Q: What does scalar-relativistic CCSD(T) give for an isolated S⁰–Sc⁰ atom pair (lowest state found, E(AB) − E(A) − E(B)) (remark: not checked against measurements)?
A: The interaction energy (0.15 Å apart) is 11587.7 eV, the interaction energy (0.2 Å apart) is 6647.4 eV, the interaction energy (0.25 Å apart) is 4244.8 eV, the interaction energy (0.3 Å apart) is 2890.4 eV, the interaction energy (0.35 Å apart) is 1978.0 eV and the interaction energy (0.4 Å apart) is 1396.3 eV.

Task: estimate the B3LYP-D4/C-PCM result for the aqueous oxidation of the Si-Si bond of SiF-Si across the dimer of a nine-atom cage cut from Si(100) and capped with H (a cluster model of silicon) by HO2⁻ (explicit solvation by 3 extra waters, 1 molar etchant, oxidation in more than one elementary step) (remark: this method missed its lab check).
Answer: Gibbs energy rise at 25 °C (between the two points that set ωB97M-V's barrier) 42.8 kJ/mol

Task: estimate the RPBE//rev-vdW-DF2 result for Al–Cl bond scission of AlCl* to Al* + Cl* over Mo(321).
Answer: activation barrier from the adsorbed reactant 0.07 eV and energy of the transition state relative to the gas-phase reactant -2.93 eV

Q: What does B2GP-PLYP-D3(BJ)//ωB97X-D3(BJ) give for the gas-phase dissociative ionization e⁻ + Se(vinyl)Cl → SeCl⁺ + C2H3 + 2 e⁻ (remark: not checked against measurements)?
A: The thermochemical threshold energy at 0 K is 12.30 eV.

Q: What does scalar-relativistic r2SCAN give for an isolated Xe⁰–Hf⁰ atom pair (lowest state identified, negative values mean the hafnium end is negative)?
A: The dipole moment (1.5 Å apart) is 0.29 D, the dipole moment (1.6 Å apart) is 0.05 D, the dipole moment (1.8 Å apart) is -0.98 D, the dipole moment (2 Å apart) is -1.69 D, the dipole moment (2.2 Å apart) is -2.44 D and the dipole moment (2.4 Å apart) is -3.00 D.

Q: What does r2SCAN+rVV10 give for the etch reaction MgO(s) + 2 CF3COOH(g) → Mg(CF3COO)2(g) + H2O(g) of bulk MgO in Fm-3m?
A: The overall reaction energy per atom removed is 0.99 eV.

Task: estimate the HSE06 (relaxed in HSE06) result for the Cl_O defect in amorphous InGaZnO4 (at an O site originally bonded to Ga at 1.93 Å, Zn at 1.95 Å, Ga at 1.97 Å, Fermi level at the conduction band minimum, against ½Cl2 and ½O2) (remark: a learned potential made the glass; not checked against measurements; one site in one model).
Answer: formation energy (charge +1) 0.91 eV

Q: What does RPBE//rev-vdW-DF2 give for the reaction SiHF3* → SiHF2* + F* on Rh(211) (remark: not checked against measurements)?
A: The reaction energy (each species adsorbed separately) is 0.40 eV.

Q: What does r²SCAN give for a vacancy–Ge defect pair (V_{Si}–Ge_{Si}) in alpha-quartz SiO2 (q = 0) (remark: such values missed their lab check; the frozen core may make Si's shifts 10 to 20% too large)?
A: The initial-state Si 2p binding-energy shift from the perfect crystal (one atom 2.5 Å from the defect's centre) is 0.38 eV, the initial-state Si 2p binding-energy shift from the perfect crystal (one atom 3.7 Å from the defect's centre) is 0.26 eV, the initial-state Si 2p binding-energy shift from the perfect crystal (one atom 3.8 Å from the defect's centre) is 0.22 eV, the initial-state Si 2p binding-energy shift from the perfect crystal (one atom 4.4 Å from the defect's centre) is -0.28 eV, the initial-state Si 2p binding-energy shift from the perfect crystal (one atom 4.6 Å from the defect's centre) is 0.37 eV and the initial-state Si 2p binding-energy shift from the perfect crystal (one atom 5.2 Å from the defect's centre) is 0.38 eV.

Task: estimate the ωB97M-V//ωB97X-D3(BJ) result for the gas-phase reaction e + Fe(C4H6)(CO)3 → CO⁺ + Fe(C4H6)(CO)2 + 2e (ligand: butadiene) (remark: not checked against measurements; the double hybrid and the other functionals disagree; a ground state's spin is unsure).
Answer: thermochemical threshold energy at 0 K 15.73 eV

Task: estimate the ωB97M-V/SMD//B3LYP-D4 with no outer waters result for [Hg(H2O)6]²⁺(aq) (singlet octahedral complex).
Answer: HOMO energy -11.367 eV, LUMO energy (may be a diffuse state) -0.404 eV, continuum solvation energy -915.9 kJ/mol and dipole moment (about the center of mass) 6.81 D

Q: What does HSE06 on r2SCAN geometries give for an O atom (bonded to 2 In, 1 Ga and 1 Zn at 1.86 to 2.38 Å) in amorphous In-Ga-Zn oxide (In:Ga:Zn = 2:1:2) (defect-free, quenched sample 1) (remark: such values missed their lab check; a learned potential made the glass; the sign means little, as η is near 1)?
A: The quadrupole coupling C_Q of ¹⁷O is 2.50 MHz.

Task: estimate the r2SCAN+rVV10 result for one Cl atom on free-standing graphene with a six-atom hole (one ring) whose 6 rim atoms each carry one H (transition-state structure for through-plane transport) (remark: the spin state depends on the k-mesh).
Answer: net spin moment 0.00 μB

Task: estimate the rev-vdW-DF2 result for the reaction Ti(CH3CH(CH3)O)4(NH2)* → Ti(CH3CH(CH3)OH)(CH3CH(CH3)O)3(NH)* on N/Ti-terminated TiN(100) (remark: this method puts whole depositions too far uphill).
Answer: reaction energy (each species adsorbed separately) 1.35 eV

Q: What does LAK on r2SCAN geometries give for an O atom (bonded to 2 Ga and 1 Zn; 2.96 Å from the defect) (the higher in coupling of 2 such) at an O vacancy holding one H (charge +1; as H on metal; the missing O was bonded to 1 Ga and 3 Zn; nearest metals Zn at 1.7 Å, Zn at 1.8 Å, Zn at 2.6 Å, Ga at 3.2 Å and Ga at 3.2 Å) in amorphous ternary oxide containing gallium and zinc in a mole ratio of 1 to 1 (remark: such values missed their lab check; a learned potential made the glass; includes a lasting rearrangement of the glass)?
A: The quadrupole coupling C_Q of ¹⁷O is 4.85 MHz.

Q: What does r2SCAN-D4//ωB97X-D3(BJ) give for gaseous TeF (name: tellurium monofluoride) (remark: not checked against measurements)?
A: The vertical ionization energy is 9.13 eV, the adiabatic ionization energy is 9.10 eV, the vertical electron affinity is 1.96 eV and the anion vertical detachment energy is 2.11 eV.

Q: What does G0W0 from r2SCAN + r2SCAN relaxation energies give for interstitial Cu in WO3 in P21/c (remark: a lower state may be missing; less sure for a partly filled d or f shell; the host's gap is unsure; not converged with the cell's size; not checked against measurements)?
A: The transition level above valence band (+3/+2) is 1.39 eV.

Q: What does spin-polarized r2SCAN+rVV10 on geometries relaxed without spin give for tetragonal (P4mm) BaTiO3(001) sandwiched between SrO-terminated SrRuO3(001) electrodes under short-circuit conditions (monodomain ferroelectric of 17 cation planes with TiO2 terminations, biaxially strained by -3%, cubic-perovskite-type SrRuO3 epitaxially strained to it, atomically sharp interfaces) (remark: the same calculation in r2SCAN+rVV10 missed its lab check; sensitive to spin; carriers spilled into the film in r2SCAN+rVV10, so barriers and fields reflect a pinned band edge, not the interface; includes any change in the interface's bonding)?
A: The change in the electron barrier on polarization switching (pointing away from the electrode minus toward it) is 1.23 eV.

Q: What does transition-state theory on r2SCAN+rVV10 give for the reaction O-H* + Hf(OtBu)4 → O-Hf(OtBu)3* + tBuOH (Hf(OtBu)4 = tetrakis(tert-butoxo)hafnium) on Cu2O(100) with 5.6 bridging OH per nm² (a model of copper's native oxide) (1.43 nm² cell, gas at 10 Pa) (remark: not checked against measurements)?
A: The Arrhenius activation energy of desorption of the gaseous product (250 °C) is 0.69 eV, the log10 of the prefactor of desorption of the gaseous product in s⁻¹ (250 °C) is 18.8 and the log10 of the rate constant of desorption of the gaseous product in s⁻¹ (250 °C) is 12.2.

Q: What does HSE give for SrNi2P4 in Fddd (r2SCAN structure, axes a < b < c)?
A: The ballistic conductance per area (across the (001) plane) is 0.215 ×10¹⁵ S/m², the ballistic conductance per area (across the (100) plane) is 0.255 ×10¹⁵ S/m², the ballistic conductance per area (across the (010) plane) is 0.319 ×10¹⁵ S/m², the ballistic conductance per area (across the (110) plane) is 0.273 ×10¹⁵ S/m², the ballistic conductance per area (across the (101) plane) is 0.254 ×10¹⁵ S/m² and the ballistic conductance per area (across the (011) plane) is 0.304 ×10¹⁵ S/m².

Task: estimate the harmonic transition-state theory on optB88-vdW//rev-vdW-DF2 result for the reaction cyclo[C(CCH)CCHCHCH]* → cyclo[C(CCH)CCCHCH]* + H* on Ir(211) (remark: the same calculation in rev-vdW-DF2 missed its lab check on barriers).
Answer: log10 of the forward rate constant in s⁻¹ (200 °C) 2.9, log10 of the forward rate constant in s⁻¹ (300 °C) 4.9, log10 of the forward rate constant in s⁻¹ (400 °C) 6.3 and log10 of the backward rate constant in s⁻¹ (300 °C, per site at unit coverages) 5.9

Q: What does r²SCAN give for TiSi2 in #70 (C54 phase, b < a < c, uniaxial tension along [101], all other stress components relaxed) (remark: this method missed its lab check)?
A: The ideal tensile strength (first peak of the true stress) is 23.2 GPa and the ratio of the ideal strength to the Young's modulus is 0.104.

Task: estimate the HSE06-D3//r2SCAN+rVV10 result for iPrOH adsorbed on Si0.5Ge0.5(100)-(2×1), with one H on each dimer atom (molecular adsorption, coverage 0.82 nm⁻²) (remark: not checked against measurements; one random arrangement of the alloy).
Answer: adsorption energy (negative if bound) -0.39 eV

Q: What does transition-state theory on r2SCAN+rVV10 give for the reaction Mg (adatom) + Ga (top layer) → Mg (top layer) + Ga (adatom) (an adatom's exchange into the top layer) on clean (110) face of GaSb (surface supercell of 1.58 nm²) (remark: not checked against measurements)?
A: The log10 of the rate constant of crossing the barrier in s⁻¹ (400 °C) is 6.5, the log10 of the rate constant of crossing the barrier in s⁻¹ (550 °C) is 7.7 and the log10 of the rate constant of crossing the barrier in s⁻¹ (700 °C) is 8.5.

Q: What does LDA on r2SCAN+rVV10 geometries give for a free-standing (111) film of 6 cation layers cut from monoclinic (P21/c) Hf0.5Zr0.5O2 (Hf and Zr in alternate planes, bare) (remark: not checked against measurements)?
A: The surface energy (mean of both faces) is 1.6 J/m², the energy relative to the bulk monoclinic (P21/c) phase is 403.0 meV per cation and the magnitude of the difference between its faces' vacuum levels is 0.02 eV.

Task: estimate the r2SCAN+rVV10 result for the polar o-phase of HfO2 (Pca2₁) ((101) film with ε_xx = ε_yy = +2% in the film plane, monodomain, index 1 for the long axis, index 3 for the polarization direction relative to fluorite) (remark: not checked against measurements).
Answer: elastic constant C44 90 GPa, elastic constant C55 81 GPa and elastic constant C66 124 GPa

Q: What does HSE06 on r2SCAN geometries give for an O atom (bonded to 2 Ga and 2 Zn at 1.90 to 2.15 Å) in amorphous ternary oxide containing gallium and zinc in a mole ratio of 1 to 5 (melt-quench model no. 1, without defects) (remark: such values missed their lab check; a learned potential made the glass; the sign means little, as η is near 1)?
A: The quadrupole coupling C_Q of ¹⁷O is -2.88 MHz.

Q: What does rev-vdW-DF2 give for the band of the O-H stretch of OH bonded to Hf and Zr (one mode per cell) at the reacting site after the step O-H* + HfCl4 → O-HfCl3* + HCl on hydroxylated monoclinic ZrO2(-111) slab carrying 4.5 bridging OH groups per square nanometer (simulation cell of 1.3 nm²) (remark: such values missed their lab check in r2SCAN+rVV10; the product may have lower forms)?
A: The harmonic wavenumber is 3663 cm-1.

Q: What does r2SCAN-D4/SMD//B3LYP-D4 give for the H3PO4-assisted Si-O hydrolysis step in aqueous etching of SiO2 (modeled by the Si(OSiH3)2F-OSiH3 cluster) (with 3 extra explicit water molecules and 1 M etchant, via an associative route) (remark: this method missed its lab check; in ωB97M-V/SMD it lies below a neighboring minimum, so is no barrier from that side)?
A: The Gibbs energy of the second transition state relative to the separated reactants (H transfer, 25 °C) is 44.6 kJ/mol, the Gibbs energy of the third transition state relative to the separated reactants (H transfer, 25 °C) is 47.6 kJ/mol and the Gibbs energy of the fourth transition state relative to the separated reactants (Si-O breaks, 25 °C) is 56.2 kJ/mol.

Task: estimate the HSE result for Si-site Co in 3C-SiC in #216.
Answer: distance from the Co atom to its nearest neighbour, C (charge -2) 2.02 Å and displacement of the Co atom from the lattice site (charge -2) 0.00 Å

Task: estimate the HSE06 on r2SCAN+rVV10 geometries result for Y-substituted GaN in the layered hexagonal phase, kept flat, with Y at 25% cation-site occupancy (0 GPa, Ga36Y12N48 quasirandom supercell, single configuration) (remark: not checked against measurements).
Answer: energy relative to the wurtzite phase 313.3 meV per formula unit

Task: estimate the r2SCAN+rVV10 result for polar Pca2₁ ZrO2 containing Mg on 3.12% of cation sites together with compensating O-site vacancies on 1.56% of O sites ((001) film under 0% biaxial strain, one quasirandom Zr31MgO63 supercell, lowest of the unconstrained polarization-reversal paths found, 32 f.u. reversed) (remark: not checked against measurements; the path passes a structure below both polar states).
Answer: switching barrier 29.9 meV per formula unit